crystal & space group & functional & result \\
\hline
Ga$_6$Mg$_2$Sr$_3$Zn$_4$ & #139 & r²SCAN & density 5.13 g cm⁻³; atomization energy per atom 2.52 eV/atom; total DOS at the Fermi energy 0.378 per eV per atom \\
Ca$_2$Al$_2$O$_5$ (dicalcium aluminate) & #46 & r²SCAN & bulk modulus K 155 GPa \\
CdLuTe$_3$Tl & #63 & HSE & calculated E$_g$ 1.77 eV \\
CsFeZnP2 & P21/c & r2SCAN+rVV10 & magnetic moment per atom 0.00 μB per atom \\
W2NiB2 & Immm & r²SCAN & G-modulus 209.6 GPa; E-modulus 524 GPa \\
RbScS2 & R-3m & HSE & calculated smallest direct band-gap energy E$_g$,dir 3.68 eV \\
Co$_7$Fe$_4$Mn$_4$Si$_5$ & #1 & r²SCAN & V/N 10.8 Å³/atom \\
KMo$_4$N$_3$O$_3$ & #115 & GGA-PBE & V/N 12.2 Å³/atom \\